crystal; theory; remark; result
largely disordered W3La deposited on amorphous ZrO2; DFT (r2SCAN); a learned potential made the glass; "work function of the parted electrode 2.885 eV; unrelaxed work of separation 3.996 J/m²"
crystalline Hf3ZrN4 deposited on amorphous HfSiO4, interfacial oxygen 7 nm⁻²; DFT (r2SCAN); a learned potential made the glass; work function of the parted electrode 4.550 eV
crystalline W3TaN4 deposited on amorphous HfO2, interfacial oxygen 4.5 nm⁻²; DFT (r2SCAN); a learned potential made the glass; work function of the parted electrode 5.888 eV
largely disordered LuW on amorphous Al2O3 with 4.5 O/nm² between them; DFT (r2SCAN); a learned potential made the glass; work function of the parted electrode 3.262 eV